Computed values

Within rev-vdW-DF2, subsurface Cl_i at the Si-terminated C49-TiSi2(021) surface (axes a < c < b, 1.2 Cl atoms/nm², most stable site up to 2.37 Å deep) (remark: the real surface would probably be partly covered by its own adatoms; metastable, as a structure with a displaced host atom lies over 1 eV lower) is found to have a vertical offset of Cl above the highest atoms of the clean substrate of -2.35 Å, a r(Cl–nearest Si) of 2.11 Å, a r(Cl–nearest Ti) of 2.38 Å and a Bader net atomic charge Q(Cl) of -1.01 e.
atomic Cl on the Al-terminated γ-TiAl(110) surface (indices of the four-atom cell, 1.5 Cl atoms/nm², most stable site) was studied in rev-vdW-DF2, where its vertical offset of Cl above the highest atoms of the clean substrate equals 1.98 Å, its r(Cl–nearest Al) equals 2.40 Å and its Bader net atomic charge Q(Cl) equals -0.87 e.